First-principles data

formula, symmetry, case, theory, remark, computed energy band gap [eV]
monoclinic C₁₂Cl₈AuN₅O₃, "C2, No. 5", -, DFT (PBEsol), -, 0.8
trigonal Cd₃Hg₂ZnTe₆, "P3m1, No. 156", biaxially strained by +2.4% in the (0001) plane, DFT (PBEsol), doubtful: the gap is so narrow that the bands may be crossed or inverted, 0.1
orthorhombic SrRu₂Ga₅, "Immm, No. 71", applied [010]–[100] shear of +1.5%, r2SCAN meta-GGA, -, 0.0
MgAl2SnO6, P-3m1, at 6 GPa, rev-vdW-DF2, doubtful: the gap is so narrow that the bands may be crossed or inverted, 0.0
rhombohedral MnZr₃O₈, "R3̄m, No. 166", at the lattice parameters of MnRh₃O₈, PBEsol+DMFT, -, 2.4
monoclinic RbNaO₆, "C2/m, No. 12", -, DFT (PBEsol), -, 0.0
K3NaNb4O12, Im-3m, -, DD-PBE0, -, 2.8
tetragonal YPd₅Se, "P4/mmm, No. 123", at the lattice parameters of YPd₅Te, HSEsol, -, 0.0
rhombohedral PbGe₃Te₄, "R3m, No. 160", under 3 GPa pressure, QSGW, -, 0.8
trigonal Ta₄Nb₂C₃, "P3m1, No. 156", -, r²SCAN+rVV10, -, 0.0
monoclinic Ti₂TaMoGeSi, "Pm, No. 6", applied [001]–[010] shear of +2.4%, MS0, -, 0.0
orthorhombic TlVF₈, "Amm2, No. 38", -, DSH, -, 5.4
hexagonal La₃CuSiSe₇, "P6₃, No. 173", -, HSE06 hybrid DFT, -, 2.3
Co2Pt4AuCu, P4mm, -, MS1, -, 0.0
tetragonal CSe₂, "P4₂/mnm, No. 136", -, rVV10, -, 1.9
triclinic C₂₀H₈Br₂Mn₂O₈S₂, "P1̄, No. 2", -, LDA+U, -, 2.0